crystal & space group & system & method & remark & result \\
\hline
Al$_3$B$_5$N$_8$ & P3m1 & - & r2SCAN+D3(BJ) & - & unit-cell parameter a 2.624 Å; unit-cell parameter c 27.00 Å; density 2.549 g/cm^3; avg. NN distance r$_{NN}$ 1.625 Å; shortest bond length from Al to its first coordination sphere 1.653 Å; largest Al–ligand distance in the first coordination shell 2.035 Å \\
ordered W$_{0.5}$Mo$_{0.5}$O$_3$ & P4cc & ε$_{biax}$ = -1% in the (100) plane & GGA-PBEsol & doubtful & shortest bond length from W to its first coordination sphere 1.754 Å \\